Calculated properties

## VAl₅, thin (101̄0)-oriented layer, about 13 Å thick ({11-20} on the underlying hexagonal axes), with In for the outermost Al
HSE results
magnetization M: 0.34 μB/atom

## (101)-oriented MnFe₂Al₃ surface (#123), 10.8 Å film
rev-vdW-DF2 results
remark: doubtful: it includes the strain energy of another functional's geometry
specific surface energy: 2.47 J m⁻²

## Pb₆SnS₇ (#148), Bi_S defect (next to 6 Pb), 1 in 28
HSE results
calculated energy of the lowest unoccupied state relative to the highest occupied state: 0.000 eV

## SbSeCl (#11), neutral Se_Sb defect, 24-atom cell
rVV10 results
remark: doubtful: the moment doesn't fit the electron count, so bands are partly filled on this k-mesh
calculated largest spacing between adjacent energy levels near the Fermi level: 0.293 eV
calculated energy of the lowest unoccupied state relative to the highest occupied state: 0.000 eV

## (101̄0)-oriented NbCo₂ surface (#194), 8.2 Å film
r²SCAN results
remark: doubtful
specific surface energy: 2.59 J m⁻²

## Ge₆SSeTe₄ (#1), neutral V_Te defect (site 1 of 4), 24-atom cell, from the pure elements
SCAN+rVV10 results
remark: doubtful: it includes the strain energy of another functional's geometry
formation energy: 2.32 eV

## Ag₅Cu (#8)
PET-MAD-S 1.6 (machine-learned potential) results
heat of formation: 0.07 eV/atom

## Ba₆RhSb₂ (#157), neutral V_Ba defect (12-fold site), 27-atom cell
r²SCAN results
average DOS within approximately ±0.4 eV of the Fermi level: 0.695 states/eV per atom

## Si₂Te₃, neutral Si_Te defect in a sheet, 30-atom cell
DFT-LDA results
average DOS within approximately ±0.4 eV of the Fermi level: 0.321 states/eV per atom

## Y3PO3 (P-1), neutral O vacancy (site 3 of 3), 28-atom cell, from the pure elements
DFT-LDA results
remark: doubtful: it includes the strain energy of another functional's geometry
formation energy: 7.01 eV

## TaAu₂Cu (#123)
EAM (force field) results
remark: doubtful: it relaxed to a cell whose proportions differ from the given one's by over 8%; without LO-TO splitting
highest-frequency Γ mode without LO–TO splitting: 168 cm⁻¹

## RbAlF₂Cl₂ (#123)
HSE results
calculated bandgap: 6.45 eV

## NaLa₂FeO₆ (#148), neutral Fe_La defect, 30-atom cell
GGA-PBEsol results
calculated largest spacing between adjacent energy levels near the Fermi level: 0.359 eV
calculated energy of the lowest unoccupied state relative to the highest occupied state: 0.359 eV

## WSTe, neutral W_Te defect in a sheet, 48-atom cell
GGA-PBEsol results
calculated energy of the lowest unoccupied state relative to the highest occupied state: 0.029 eV

## (100)-oriented BaAl₂Ge₂ surface (#139), 6.4 Å film
vdW-DF2 results
remark: doubtful: it includes the strain energy of another functional's geometry
specific surface energy: 0.51 J m⁻²

## (100)-oriented Cu₂AlTeSe₂ surface (#36), 11.8 Å film
WC results
remark: doubtful: it includes the strain energy of another functional's geometry
specific surface energy: 0.39 J m⁻²

## Co₈NiB₂Si₄ (#121), neutral V_Co defect, 30-atom cell
GGA-PBEsol results
average outward movement of the atoms coordinating the defect site: -0.036 Å
largest host-atom relaxation distance: 0.176 Å

## In₂SnSe₃ (#11)
WC results
remark: doubtful: it includes the strain energy of another functional's geometry
heat of formation: -0.37 eV/atom

## D019 WIr₃ (#194), Sb_W defect, 25% Sb
MS-B86bl results
average DOS within approximately ±0.4 eV of the Fermi level: 0.516 states/eV per atom

## (100)-oriented Ru₄Ni₃ surface (#12), 8.5 Å film
GGA-PBEsol results
specific surface energy: 3.16 J m⁻²

## Pd₅BiSe₂ (#139)
rVV10 results
volume: 20.0 Å³/atom

## (100)-oriented Ru₂O₅ surface (#12), 7.7 Å film
DFT-LDA results
work function: 5.83 eV

## NaAg₂SbBr₆ (#146), neutral V_Br defect (site 1 of 2), 30-atom cell, from the pure elements
HSE results
remark: doubtful: it includes the strain energy of another functional's geometry
formation energy: 2.22 eV

## K₂Cd₂STe₂ (#12), Se_S defect, 1 in 4
HSE results
calculated largest spacing between adjacent energy levels near the Fermi level: 2.289 eV
calculated energy of the lowest unoccupied state relative to the highest occupied state: 2.289 eV

## La3Al2Ge4 (C2/m)
GGA-PBEsol results
heat of formation: -0.70 eV/atom

## Al₇P₃As₄ (#160), neutral V_As defect (site 4 of 4), 42-atom cell
GGA-PBEsol results
remark: doubtful
net spin magnetisation per cell: 0.331 Bohr magnetons
maximum local spin moment: 0.040 Bohr magnetons

## (100)-oriented SrReO₃ surface (#12), 12.3 Å film
MACE-MPA-0 (machine-learned potential) results
specific surface energy: 0.52 J m⁻²

## InAl2BN4 (P-42m)
DFT-LDA results
calculated largest spacing between adjacent energy levels near the Fermi level: 2.172 eV
calculated energy of the lowest unoccupied state relative to the highest occupied state: 2.172 eV

## Ge₂SiC (#160), neutral Si_C defect, 28-atom cell
r2SCAN+rVV10 results
average DOS within approximately ±0.4 eV of the Fermi level: 0.091 states/eV per atom

## (110)-oriented Pd₅Zn₆ surface (#12), 10.5 Å film
GGA-PBEsol results
work function: 4.24 eV

## (010)-oriented CaAuBiSe₃ surface (#11), 8.1 Å film
HSE results
calculated bandgap: 1.83 eV

## MgZnGa4Se6Te2 (C2)
DFT-LDA results
harmonic mean of the directional hole effective masses: 0.278 mₑ
energy of mixing ΔE_mix (reference states: MgGa₂Se₃Te and ZnGa₂Se₃Te, both in space group C2): 15.75 meV atom⁻¹